Simulation summary

Crystal	Method	Remark	Result
In₀.₃₇₅Ga₀.₆₂₅As₀.₈₁₂₅Sb₀.₁₈₇₅/Al₀.₃₇₅Ga₀.₆₂₅As₀.₅Sb₀.₅ heterojunction on InP(001)	HSE06 + spin-orbit coupling	-	electron barrier from the first layer into the second 0.708 eV; hole barrier from the first layer into the second -0.00959 eV; calculated first layer's gap 0.505 eV; calculated second layer's gap 1.20 eV
In₀.₁₂₅Ga₀.₈₇₅As₀.₆₈₇₅P₀.₃₁₂₅/In₀.₅Al₀.₃₁₂₅Ga₀.₁₈₇₅P heterojunction on GaAs(001)	HSE06 + spin-orbit coupling	-	electron barrier from the first layer into the second 0.200 eV; hole barrier from the first layer into the second 0.559 eV; calculated first layer's gap 1.44 eV; calculated second layer's gap 2.20 eV
Si₀.₅₆₂₅Ge₀.₃₇₅Sn₀.₀₆₂₅/Si heterojunction on Si(001)	HSE06 + spin-orbit coupling	-	electron barrier from the first layer into the second -0.0991 eV; hole barrier from the first layer into the second 0.623 eV; calculated first layer's gap 0.598 eV; calculated second layer's gap 1.12 eV
AlAs/GaAs₁₋ₓSbₓ (x = 0.8125) heterojunction on In₀.₃₇₅Al₀.₆₂₅As(001)	HSE06 + spin-orbit coupling	-	electron barrier from the first layer into the second 0.195 eV; hole barrier from the first layer into the second -1.26 eV; calculated first layer's gap 1.74 eV; calculated second layer's gap 0.673 eV
MgTe/ZnₓMg₁₋ₓTe (x = 0.25) heterojunction on CdTe(001)	HSE06 + spin-orbit coupling	-	electron barrier from the first layer into the second -0.216 eV; hole barrier from the first layer into the second -0.248 eV; calculated first layer's gap 2.93 eV; calculated second layer's gap 2.47 eV
AlₓGa₁₋ₓAs (x = 0.0625)/In₀.₀₆₂₅Ga₀.₉₃₇₅As₀.₆₂₅Sb₀.₃₇₅ heterojunction on GaAs(001)	HSE06 + spin-orbit coupling	-	electron barrier from the first layer into the second 0.0176 eV; hole barrier from the first layer into the second -0.619 eV; calculated first layer's gap 1.37 eV; calculated second layer's gap 0.772 eV
Ge/Si₁₋ₓGeₓ (x = 0.25) heterojunction on Si(001)	HSE06 + spin-orbit coupling	-	electron barrier from the first layer into the second -0.316 eV; hole barrier from the first layer into the second 0.796 eV; calculated first layer's gap 0.455 eV; calculated second layer's gap 0.935 eV
InₓGa₁₋ₓAs (x = 0.4375)/Al₀.₅Ga₀.₅As₀.₇₅Sb₀.₂₅ heterojunction on GaAs(001)	HSE06 + spin-orbit coupling	-	electron barrier from the first layer into the second 0.652 eV; hole barrier from the first layer into the second 0.00750 eV; calculated first layer's gap 0.784 eV; calculated second layer's gap 1.44 eV
In₀.₃₇₅Ga₀.₆₂₅As₀.₈₁₂₅Sb₀.₁₈₇₅/GaAs₁₋ₓSbₓ (x = 0.9375) heterojunction on InP(001)	HSE06 + spin-orbit coupling	-	electron barrier from the first layer into the second 0.759 eV; hole barrier from the first layer into the second -0.576 eV; calculated first layer's gap 0.505 eV; calculated second layer's gap 0.688 eV
InAs/Al₀.₈₇₅Ga₀.₁₂₅As₀.₁₈₇₅Sb₀.₈₁₂₅ heterojunction on InP(001)	HSE06 + spin-orbit coupling	-	electron barrier from the first layer into the second 1.09 eV; hole barrier from the first layer into the second -0.216 eV; calculated first layer's gap 0.319 eV; calculated second layer's gap 1.19 eV
InₓGa₁₋ₓAs (x = 0.4375)/AlP heterojunction on GaAs(001)	HSE06 + spin-orbit coupling	-	electron barrier from the first layer into the second 0.0343 eV; hole barrier from the first layer into the second 1.07 eV; calculated first layer's gap 0.784 eV; calculated second layer's gap 1.89 eV
In0.1875Ga0.8125As0.25Sb0.75/In0.5Al0.5As0.9375Sb0.0625 on GaSb(001)	HSE06 + spin-orbit coupling	-	electron barrier from the first layer into the second 0.0283 eV; hole barrier from the first layer into the second 0.543 eV; calculated first layer's gap 0.313 eV; calculated second layer's gap 0.884 eV
InₓGa₁₋ₓAs (x = 0.875)/GaAs₁₋ₓSbₓ (x = 0.75) heterojunction on In₀.₃₇₅Al₀.₆₂₅As(001)	HSE06 + spin-orbit coupling	-	electron barrier from the first layer into the second 0.829 eV; hole barrier from the first layer into the second -0.535 eV; calculated first layer's gap 0.376 eV; calculated second layer's gap 0.670 eV
In0.125Ga0.875As/Al0.25Ga0.75As0.5625Sb0.4375 on GaAs(001)	HSE06 + spin-orbit coupling	-	electron barrier from the first layer into the second 0.461 eV; hole barrier from the first layer into the second -0.424 eV; calculated first layer's gap 1.09 eV; calculated second layer's gap 1.13 eV
Si₁₋ₓGeₓ (x = 0.875)/Si heterojunction on Si₀.₇₅Ge₀.₂₅(001)	HSE06 + spin-orbit coupling	-	electron barrier from the first layer into the second -0.486 eV; hole barrier from the first layer into the second 0.792 eV; calculated first layer's gap 0.654 eV; calculated second layer's gap 0.961 eV
β-Al₀.₂₅In₀.₂₅Ga₁.₅O₃/β-Al₁.₂₅In₀.₂₅Ga₀.₅O₃ heterojunction on β-Al₀.₅Ga₁.₅O₃(010)	a dielectric-dependent hybrid + spin-orbit coupling	-	electron barrier from the first layer into the second 0.775 eV; calculated first layer's gap 5.06 eV; calculated second layer's gap 6.02 eV
Ge/MgS heterojunction on Ge(110)	HSE06 + spin-orbit coupling	this method failed a lab check: barrier for electrons	electron barrier from the first layer into the second 0.501 eV
InₓGa₁₋ₓAs (x = 0.5)/InₓAl₁₋ₓP (x = 0.6875) heterojunction on AlAs(001)	HSE06 + spin-orbit coupling	-	electron barrier from the first layer into the second 0.648 eV; hole barrier from the first layer into the second 0.717 eV; calculated first layer's gap 0.767 eV; calculated second layer's gap 2.13 eV
GaAs₁₋ₓPₓ (x = 0.125)/AlₓGa₁₋ₓAs (x = 0.5) heterojunction on GaAs(001)	HSE06 + spin-orbit coupling	-	electron barrier from the first layer into the second 0.298 eV; hole barrier from the first layer into the second 0.257 eV; calculated first layer's gap 1.40 eV; calculated second layer's gap 1.96 eV
Si/Ge₁₋ₓSnₓ (x = 0.0625) heterojunction on Si₀.₈₃₅Ge₀.₁₆₅(001)	HSE06 + spin-orbit coupling	-	electron barrier from the first layer into the second 0.454 eV; hole barrier from the first layer into the second -1.11 eV; calculated first layer's gap 1.02 eV; calculated second layer's gap 0.361 eV
CdTe/Zn₀.₁₈₇₅Cd₀.₀₆₂₅Mg₀.₇₅Te heterojunction on CdTe(001)	HSE06 + spin-orbit coupling	-	electron barrier from the first layer into the second 0.758 eV; hole barrier from the first layer into the second 0.436 eV; calculated first layer's gap 1.27 eV; calculated second layer's gap 2.46 eV
In₀.₅₆₂₅Al₀.₀₆₂₅Ga₀.₃₇₅As/InₓAl₁₋ₓAs (x = 0.8125) heterojunction on InP(001)	HSE06 + spin-orbit coupling	-	electron barrier from the first layer into the second 0.0617 eV; hole barrier from the first layer into the second -0.00193 eV; calculated first layer's gap 0.691 eV; calculated second layer's gap 0.751 eV
In₀.₁₂₅Ga₀.₈₇₅As₀.₆₈₇₅P₀.₃₁₂₅/InₓAl₁₋ₓP (x = 0.5) heterojunction on GaAs(001)	HSE06 + spin-orbit coupling	-	electron barrier from the first layer into the second 0.111 eV; hole barrier from the first layer into the second 0.649 eV; calculated first layer's gap 1.44 eV; calculated second layer's gap 2.20 eV
In0.75Ga0.25As/In0.8125Al0.1875As0.125P0.875 on AlAs0.25Sb0.75(001)	HSE06 + spin-orbit coupling	-	electron barrier from the first layer into the second 0.630 eV; hole barrier from the first layer into the second 0.304 eV; calculated first layer's gap 0.319 eV; calculated second layer's gap 1.25 eV